[SevenNet-0 (machine-learned potential)] Ti3SrBa2O9 (Pmm2, #25), applied [100]–[001] shear of +1.5% (remark: doubtful: the cells may differ in a second way, such as a distortion that only some of them made, so their differences needn't come from the stated change): strain energy E_s = 0.509 meV/atom, shearing stress = 0.996 GPa
[DFT-PBE] SnTi2Ba3O9 (Cmmm, #65), applied [010]–[100] shear of +1.12%: strain energy E_s = 0.464 meV/atom, shearing stress = 0.979 GPa
[DFT-PBE] hexagonal ZnTe (P63mc, #186), uniaxial [0001] strain of -3%: strain energy E_s = 6.849 meV/atom, uniaxial normal stress (compression negative) = -2.477 GPa
[MACE-MPA-0 (machine-learned potential)] In2Sc2YN5 (Cm, #8), -1% equibiaxial strain in (001): strain energy E_s = 2.661 meV/atom, mean in-plane stress σ_∥ (positive = tensile) = -3.434 GPa
[PET-OMat-S (machine-learned potential)] hexagonal Pd2Ge, +4.5% equibiaxial strain in (10-10): strain energy E_s = 19.58 meV/atom, mean in-plane stress σ_∥ (positive = tensile) = 4.222 GPa
[DFT (LDA)] 4H-SiC, -1% equibiaxial strain in (0001): strain energy E_s = 4.001 meV/atom, mean in-plane stress σ_∥ (positive = tensile) = -6.457 GPa
[DFT-PBE] Zn2NaKF6 (Fm-3m, #225), uniaxial [001] strain of +1.5%: strain energy E_s = 0.703 meV/atom, uniaxial normal stress (compression negative) = 1.371 GPa
[SevenNet-l3i5 (machine-learned potential)] BaSrRu2O6 (Imm2), +2% biaxial strain in the (001) plane: strain energy E_s = 7.822 meV/atom, mean in-plane stress σ_∥ (positive = tensile) = 4.741 GPa
[PET-OMAD-S (machine-learned potential)] PbSnGeSi (Pmm2, #25), +3% equibiaxial strain in (001): strain energy E_s = 9.250 meV/atom, mean in-plane stress σ_∥ (positive = tensile) = 1.667 GPa
[SevenNet-l3i5 (machine-learned potential)] LuLaO3 (P3m1, #156), uniaxial [0001] strain of +2%: strain energy E_s = 1.907 meV/atom, uniaxial normal stress (compression negative) = 2.068 GPa
[PET-OMAD-S (machine-learned potential)] Al3Ga2YN6 (P3m1, #156), +3% equibiaxial strain in (11-20): strain energy E_s = 21.65 meV/atom, mean in-plane stress σ_∥ (positive = tensile) = 9.607 GPa
[MACE-MPA-0 (machine-learned potential)] Hg4SeTe3 (R3m, #160), -4.5% equibiaxial strain in (0001): strain energy E_s = 34.05 meV/atom, mean in-plane stress σ_∥ (positive = tensile) = -3.524 GPa
[DFT-PBE] pyrochlore Y2Hf2O7 (Fd-3m), +1% uniaxial strain along [001]: strain energy E_s = 1.015 meV/atom, uniaxial normal stress (compression negative) = 2.592 GPa
[PET-OMAD-S (machine-learned potential)] Ti3HfSi3Ge (Pm, #6), (010)-plane biaxial strain: +1.6%, cell clamped out of plane: strain energy E_s = 7.541 meV/atom, mean in-plane stress σ_∥ (positive = tensile) = 4.753 GPa
[PET-MAD-S 1.6 (machine-learned potential)] gray antimony (Sb), uniaxial [11-20] strain of +1%: strain energy E_s = 0.521 meV/atom, uniaxial normal stress (compression negative) = 0.543 GPa
[EAM (force field)] Fe3Co2 (C2/m), +2% biaxial strain in the (010) plane: strain energy E_s = 4.252 meV/atom, mean in-plane stress σ_∥ (positive = tensile) = 3.059 GPa